First-principles data

[PBEsol on HSE06 geometries] HfSiO4 (#141), vacancy-lanthanum pair (V_O–La_Hf), charge +2, spin 1/2, about C1 symmetry, nucleus: La with 7 O at 2.28 to 2.44 Å, part of the defect, 4.83 Å from the atom with the most spin (remark: the defect's images may have set the spin's place; the isotropic part lacks core polarization): ¹³⁹La isotropic hyperfine coupling constant = 8.39 MHz, anisotropic HF constant b of ¹³⁹La (defined by A∥ = a + 2b) = 15.7 MHz
[r2SCAN meta-GGA] InAl3P4 (#215), sodium substitutional on indium (Na_In), alloy with ordered site occupancies: net atomic charge of Na from Bader analysis, defect charge state +1 = 0.79 e, net atomic charge of Na from Bader analysis, defect charge state 0 = 0.79 e, net atomic charge of Na from Bader analysis, defect charge state -1 = 0.79 e, net atomic charge of Na from Bader analysis, defect charge state -2 = 0.79 e
[HISS] interstitially incorporated Fe close to where the SiO2 film meets the Si(001) substrate in model 2, 1.5 Å from interface 1 into the Si, q = +2: bonded to 4 O, q = -2: bonded to 6 Si (remark: one site in one model; shallow levels aren't counted; includes a wider rearrangement of the stack; the defect moves or rebonds away from this site; a charge may be bound only by the small cell; its depth differs with its charge): stable charge state at the Si VBM = 2 e, stable charge state at the Si CBM = 1 e
[PBEsol ΔSCF on HSE06 geometries] SiO2/Si0.75Ge0.25(110) strained to Si, Si atom (bonded to 4 O at 1.58 to 1.76 Å; 2.4 Å from the defect's centre; 6.0 Å into the amorphous SiO2 from the other interface) at interstitial H (charge +1; 4.9 Å into the amorphous SiO2 from the interface) in a stack (remark: atoms' shifts narrowly missed their lab check; one small model of the interface; a final state kept from drawing electrons into an empty level; the frozen core made Si's shifts 12% too large in test molecules): defect-induced shift in the Si 2p binding energy of the same atom = 1.90 eV, initial-state contribution to the Si 2p core-level shift relative to the same atom without the defect = 1.95 eV, ΔEB^final(Si 2p), screening term only, vs. the same atom without the defect = -0.05 eV